r2SCAN run on low-density a-InGaZnO4 model with ρ = 4.75 g·cm⁻³, In atom (bonded to 5 O; 2.72 Å from the defect) at interstitial H (charge +1; as a hydroxyl; nearest metals Ga at 2.4 Å, In at 2.7 Å, Zn at 2.9 Å, In at 2.9 Å and Zn at 3.2 Å) (remark: such values missed their lab check, which had only other elements; a learned potential made the glass) finished: QCC C_Q for In-115 = -210 MHz, quadrupolar asymmetry parameter ηQ = 0.73